Computed values

MgCd₃Se₂TeS (Pm) by PBEsol => energy relative to the composition-weighted average of MgCd₃Se₂Te₂ and MgCd₃Se₂S₂ in their Pm forms 10.14 meV per atom